Computed values

Crystal & System & Theory & Remark & Initial-state Zn 1s binding energy relative to the average for zinc in the defect-free film [eV] & Zn 1s binding energy shift in the initial-state approximation, relative to the same atom without the defect [eV] \\
\hline
In-Ga-Zn oxide (amorphous, 1:3:6 metal atomic ratio) & Zn atom (with a share of the trapped electrons; neighbours O at 2.00, 2.11 and 2.21 Å; nearest metal Zn at 2.50 Å; 1.53 Å from the defect) at an O vacancy (charge 0; the missing O was bonded to 1 Ga and 3 Zn; nearest metals Zn at 1.5 Å, Zn at 1.6 Å, Zn at 1.9 Å, Ga at 2.6 Å and Zn at 3.1 Å) & DFT-r2SCAN & not checked against measurements; a learned potential made the glass; includes a lasting rearrangement of the glass; with the core hole its sign may differ & 0.96 & 0.89 \\
amorphous In-Zn-O with In:Zn = 1:3 & Zn atom (bonded to 4 O; 3.47 Å from the defect) at an O vacancy (charge 0; the missing O was bonded to 1 In and 3 Zn; nearest metals In at 1.7 Å, Zn at 1.8 Å, Zn at 1.9 Å, Zn at 2.3 Å and Zn at 3.4 Å) & DFT-r2SCAN & not checked against measurements; a learned potential made the glass; with the core hole its sign may differ & 0.17 & -0.16 \\
In-Ga-Zn oxide (amorphous, 1:3:2 metal atomic ratio) & Zn atom (bonded to 4 O; 3.35 Å from the defect) at an O vacancy (charge +2; the missing O was bonded to 3 Ga; nearest metals Ga at 1.7 Å, Ga at 1.9 Å, Zn at 3.1 Å, Zn at 3.3 Å and Ga at 3.4 Å) & DFT-r2SCAN & not checked against measurements; a learned potential made the glass; includes a lasting rearrangement of the glass; without the cell's charged background, about 0.2 eV higher per unit of positive charge; with the core hole its sign may differ & 0.07 & 0.11 \\
reduced-density amorphous InGaZnO$_{4}$ (ρ = 5.53 g cm⁻³) & Zn atom (bonded to 4 O; to 5 O without the defect; 3.79 Å from the defect) at an O vacancy holding one H (charge -1; as H on metal; the missing O was bonded to 2 In and 1 Ga; nearest metals In at 1.4 Å, In at 2.1 Å, Ga at 2.7 Å, Ga at 3.2 Å and Zn at 3.2 Å) & DFT-r2SCAN & not checked against measurements; a learned potential made the glass; it may ionize in a larger cell; metals trap two of the electrons, and in HSE06 such forms are almost never as stable as charge +1; without the cell's charged background, about 0.2 eV higher per unit of positive charge; with the core hole its sign may differ & 0.25 & 0.31 \\
In-Ga-Zn oxide (amorphous, 2:2:1 metal atomic ratio) & Zn atom (neighbours O at 1.94, 1.97, 2.00 and 2.00 Å; nearest metal Ga at 3.05 Å; 2.59 Å from the defect) at interstitial H (charge +1; as a hydroxyl; nearest metals Zn at 2.4 Å, In at 2.4 Å, Zn at 2.6 Å, Ga at 2.7 Å and Zn at 2.9 Å) & DFT-r2SCAN & not checked against measurements; a learned potential made the glass; without the cell's charged background, about 0.2 eV higher per unit of positive charge; with the core hole its sign may differ & 0.25 & 0.32 \\
amorphous In-Ga-Zn oxide (In:Ga:Zn = 2:1:2) & Zn atom (bonded to 4 O; 3.49 Å from the defect) at an O vacancy holding one H (charge +1; as H on metal; the missing O was bonded to 2 In and 2 Zn; nearest metals Zn at 1.8 Å, Zn at 1.9 Å, In at 2.2 Å, In at 2.6 Å and Ga at 3.4 Å) & DFT-r2SCAN & not checked against measurements; a learned potential made the glass; without the cell's charged background, about 0.2 eV higher per unit of positive charge; with the core hole its sign may differ & -0.16 & -0.01 \\
amorphous In-Zn-O with In:Zn = 1:1 & Zn atom (bonded to 4 O; 3.19 Å from the defect) at an O vacancy holding one H (charge +1; as H on metal; the missing O was bonded to 1 In and 3 Zn; nearest metals Zn at 1.7 Å, In at 2.2 Å, Zn at 2.4 Å, Zn at 2.5 Å and In at 3.3 Å) & DFT-r2SCAN & not checked against measurements; a learned potential made the glass; without the cell's charged background, about 0.2 eV higher per unit of positive charge; with the core hole its sign may differ & -0.02 & -0.08 \\
amorphous In-Zn-O with In:Zn = 1:5 & Zn atom (bonded to 4 O; 3.46 Å from the defect) at an O vacancy (charge 0; the missing O was bonded to 4 Zn; nearest metals Zn at 1.5 Å, Zn at 1.8 Å, Zn at 2.0 Å, Zn at 2.4 Å and Zn at 3.2 Å) & DFT-r2SCAN & not checked against measurements; a learned potential made the glass; with the core hole its sign may differ & 0.42 & 0.01 \\
amorphous In-Ga-Zn oxide (In:Ga:Zn = 3:1:1) & Zn atom (bonded to 4 O; 2.80 Å from the defect) at interstitial H (charge -1; as a hydroxyl; nearest metals Ga at 2.4 Å, Zn at 2.7 Å, Ga at 2.8 Å, Zn at 2.8 Å and Zn at 3.0 Å) & DFT-r2SCAN & not checked against measurements; a learned potential made the glass; it may ionize in a larger cell; metals trap two of the electrons, and in HSE06 such forms are almost never as stable as charge +1; includes a lasting rearrangement of the glass; without the cell's charged background, about 0.2 eV higher per unit of positive charge; with the core hole its sign may differ & -0.08 & 0.09 \\
amorphous Ga-Zn oxide (Ga:Zn = 1:5) & Zn atom (bonded to 4 O; to 5 O without the defect; 2.71 Å from the defect) at an O vacancy holding one H (charge +1; as H on metal; the missing O was bonded to 4 Zn; nearest metals Zn at 1.7 Å, Zn at 2.1 Å, Zn at 2.7 Å, Zn at 2.7 Å and Ga at 3.2 Å) & DFT-r2SCAN & not checked against measurements; a learned potential made the glass; without the cell's charged background, about 0.2 eV higher per unit of positive charge; with the core hole its sign may differ & 0.48 & 0.10 \\
In-Ga-Zn oxide (amorphous, 1:1:4 metal atomic ratio) & Zn atom (with a share of the trapped electrons; neighbours O at 1.96, 1.99 and 2.04 Å; nearest metal Zn at 2.48 Å; 2.11 Å from the defect) at an O vacancy holding one H (charge -1; as H on metal; the missing O was bonded to 1 In, 1 Ga and 2 Zn; nearest metals Zn at 1.6 Å, In at 1.6 Å, Zn at 2.1 Å, Zn at 2.4 Å and Ga at 2.9 Å) & DFT-r2SCAN & not checked against measurements; a learned potential made the glass; it may ionize in a larger cell; metals trap two of the electrons, and in HSE06 such forms are almost never as stable as charge +1; without the cell's charged background, about 0.2 eV higher per unit of positive charge; with the core hole its sign may differ & 0.64 & 0.82 \\
amorphous In-Ga-Zn oxide (In:Ga:Zn = 3:1:2) & Zn atom (bonded to 4 O; to 5 O without the defect; 3.54 Å from the defect) at an O vacancy (charge 0; the missing O was bonded to 2 In and 1 Ga; nearest metals In at 1.5 Å, In at 1.6 Å, Ga at 2.9 Å, Ga at 3.1 Å and In at 3.4 Å) & DFT-r2SCAN & not checked against measurements; a learned potential made the glass; it may ionize in a larger cell; includes a lasting rearrangement of the glass; with the core hole its sign may differ & 0.04 & -0.15 \\
In-Ga-Zn oxide (amorphous, 2:1:1 metal atomic ratio) & Zn atom (bonded to 4 O and 1 H; to 4 O without the defect; 1.95 Å from the defect) at interstitial H (charge -1; as H on metal; nearest metals In at 1.8 Å, Zn at 2.0 Å, In at 2.8 Å, In at 2.9 Å and Ga at 2.9 Å) & DFT-r2SCAN & not checked against measurements; a learned potential made the glass; usually not the lowest form at this charge; without the cell's charged background, about 0.2 eV higher per unit of positive charge; with the core hole its sign may differ & -0.23 & -0.28 \\
In-Ga-Zn oxide (amorphous, 1:1:2 metal atomic ratio) & Zn atom (bonded to 4 O; 3.21 Å from the defect) at an O vacancy holding one H (charge -1; as H on metal; the missing O was bonded to 1 Ga and 2 Zn; nearest metals Ga at 1.8 Å, Zn at 2.0 Å, Zn at 2.6 Å, Zn at 3.2 Å and Zn at 3.7 Å) & DFT-r2SCAN & not checked against measurements; a learned potential made the glass; it may ionize in a larger cell; metals trap two of the electrons, and in HSE06 such forms are almost never as stable as charge +1; includes a lasting rearrangement of the glass; without the cell's charged background, about 0.2 eV higher per unit of positive charge; with the core hole its sign may differ & 0.26 & 0.01 \\
In-Ga-Zn oxide (amorphous, 5:1:3 metal atomic ratio) & Zn atom (bonded to 5 O; to 4 O without the defect; 3.89 Å from the defect) at interstitial H (charge -1; as a hydroxyl; nearest metals Zn at 2.4 Å, Zn at 2.5 Å, In at 2.5 Å, In at 2.9 Å and In at 3.3 Å) & DFT-r2SCAN & not checked against measurements; a learned potential made the glass; it may ionize in a larger cell; metals trap two of the electrons, and in HSE06 such forms are almost never as stable as charge +1; includes a lasting rearrangement of the glass; without the cell's charged background, about 0.2 eV higher per unit of positive charge; with the core hole its sign may differ & 0.06 & -0.17 \\
In-Ga-Zn oxide (amorphous, 4:2:3 metal atomic ratio) & Zn atom (bonded to 5 O; 3.15 Å from the defect) at an O vacancy (charge +2; the missing O was bonded to 1 In, 1 Ga and 1 Zn; nearest metals Zn at 2.0 Å, Ga at 2.5 Å, In at 2.5 Å, Zn at 3.2 Å and Ga at 3.6 Å) & DFT-r2SCAN & not checked against measurements; a learned potential made the glass; without the cell's charged background, about 0.2 eV higher per unit of positive charge; with the core hole its sign may differ & 0.01 & 0.23 \\